1. rhombohedral W2Ti2C3 (space group R-3m, #166): r2SCAN modulus of rigidity (G) 171.4 GPa, E 432 GPa
2. GaBS3 (space group R-3c): r2SCAN modulus of rigidity (G) 34 GPa, E 90 GPa
3. monoclinic Rh3WAs5 (space group P2_1/c, #14): r2SCAN+rVV10 net magnetic moment μ 0.00 μ_B/atom
4. orthorhombic Sr4O6S2 (space group C222, #21): r2SCAN mean atomic volume 19.2 Å^3/atom
5. rhombohedral Co6Ta6Si (space group R-3m, #166): r2SCAN mean atomic volume 13.4 Å^3/atom
6. orthorhombic RuFeMg (space group Imma, #74), double counting: fixed, bands: pbesol, kelvin: 600: PBEsol+DMFT at 600 K with a fixed double counting, paramagnetic paramagnetic DMFT band gap 0.0 eV, largest persistent on-site moment along one axis in the paramagnetic DMFT solution 2.00 Bohr magnetons, highest DMFT-calculated instantaneous local moment along the quantization axis 2.42 Bohr magnetons
7. orthorhombic Ga5Co6Ge (space group Cmmm, #65): r2SCAN modulus of rigidity (G) 88 GPa, E 228 GPa
8. monoclinic In2Zn2Se5 (space group C2, #5): r2SCAN+rVV10 ΔH_f -0.75 eV per atom
9. tetragonal NiTi2Ge2 (space group P-4m2, #115): r2SCAN ΔH_f -0.64 eV per atom
10. tetragonal Co4Mn4C (space group I4/mmm, #139): r2SCAN bulk modulus 189 GPa
11. orthorhombic Sc2Ge5 (space group Cmmm, #65): r2SCAN ρ 5.18 g/cm3, energy relative to the most stable decomposition products 198 meV atom⁻¹, energy of cohesion 4.24 eV per atom, N(E_F) 0.41 per eV per atom
12. Fe2O3 (space group Ia-3): r2SCAN+U, by a search for non-collinear orders net magnetic moment (non-collinear calculation) 0.00 μB per formula unit
13. NbCo2As3 (space group P21/c): r2SCAN+rVV10 mean atomic volume 15.2 Å^3/atom
14. orthorhombic indium vanadate (InVO4) (space group Cmmm, #65): DD-RSH-CAM with spin-orbit coupling calculated E_g^dir − E_g (DD-RSH-CAM) 0.00 eV
15. Au3Ga4Al2 (space group P-3m1): r2SCAN ΔH_f -0.30 eV per atom
16. orthorhombic ZrAsSe (space group Immm, #71): r2SCAN+D4 modulus of rigidity (G) 70 GPa, E 170 GPa
17. triclinic V9Fe10O30 (space group P1, #1): r2SCAN+U ΔH_f -2.07 eV per atom
18. Co13Ir2Pd2B2 (space group P2/m): r2SCAN mean atomic volume 11.4 Å^3/atom
19. Ba2LaTaO6 (space group C2/m): derived from the RPA on formation and cohesion (on r2SCAN's orbitals) E_form(RPA) normalised by the number of O atoms -5.58 eV
20. trigonal Ag2OF (space group P-3m1, #164): r2SCAN mean atomic volume 13.6 Å^3/atom
21. triclinic Mg4In2O8 (space group P-1, #2): r2SCAN ΔH_f -2.20 eV per atom
22. cubic V3GaO6 (space group Ia-3, #206): r2SCAN+U ρ 5.13 g/cm3, energy relative to the most stable decomposition products 15 meV atom⁻¹
23. MgTi2Au (space group I4/mmm): r2SCAN mean atomic volume 17.4 Å^3/atom
24. orthorhombic GaZrAg2 (space group Pmma, #51): r2SCAN ρ 8.56 g/cm3, energy relative to the most stable decomposition products 59 meV atom⁻¹, energy of cohesion 3.87 eV per atom, N(E_F) 0.51 per eV per atom
25. rhombohedral NiSr2Si (space group R3m, #160): r2SCAN+rVV10 ΔH_f -0.36 eV per atom
26. monoclinic VThO4 (space group P2_1/c, #14): HSE06 mean atomic volume 13.0 Å^3/atom
27. rhombohedral PbGeF6 (space group R-3, #148): r2SCAN modulus of rigidity (G) 11 GPa, E 27 GPa
28. cubic NiCo2Fe (space group Fm-3m, #225): r2SCAN ΔH_f -0.02 eV per atom
29. orthorhombic Sn2HfO6 (space group Pmn2_1, #31): r2SCAN+rVV10 ρ 7.76 g/cm3, energy relative to the most stable decomposition products 19 meV atom⁻¹, energy of cohesion 5.98 eV per atom
30. rhombohedral Fe5VTi6N2 (space group R-3m, #166): r2SCAN net magnetic moment μ 0.45 μ_B/atom
31. rhombohedral AlScZn2SeS4 (11-20) (space group R3m, #160): r2SCAN+rVV10 E_surf 0.66 J/m^2
32. monoclinic Tc2Ti3ZrSr6O18 (space group P2_1/c, #14): r2SCAN+U ρ 5.53 g/cm3, energy relative to the most stable decomposition products 11 meV atom⁻¹